## C17H12FN3OS2 (P-1)
r²SCAN+rVV10 results
E_form: -0.1 eV per atom

## Th2Zn17-type Sm2Zn17
DFT (r2SCAN) results
E_form: -0.3 eV per atom

## LaPdPtAl (R3m)
DFT (r2SCAN) results
E_form: -1.1 eV per atom

## NdNi2Sb2 (P4/nmm)
DFT (r2SCAN) results
E_form: -0.7 eV per atom

## Hf8Ti2FeSb5 (I422)
DFT (r2SCAN) results
E_form: -0.5 eV per atom

## Zr2MnZn (P4/mmm)
DFT (r2SCAN) results
E_form: -0.1 eV per atom

## Sc2ZnAl3 (R-3m)
DFT (r2SCAN) results
E_form: -0.5 eV per atom

## Cs2HgNpCl6 (Pmmn)
r²SCAN+rVV10 results
E_form: -2.0 eV per atom